DFT results

r2SCAN on r2SCAN+rVV10 geometries gives the adsorbed product of the step O-SiMe3* + ZrCl4 → O-ZrCl3* + SiMe3Cl (earlier: SiMe3(NMe2) binds at O-H and loses NMe2 as HNMe2) on OH-terminated α-cristobalite SiO<sub>2</sub>(101) bearing 4.9 single Si–OH groups per square nanometer (coverage 0.61 per nm²) (remark: the product may have lower forms) a ΔVL on adsorption with respect to the adsorbate-free substrate of 0.39 eV.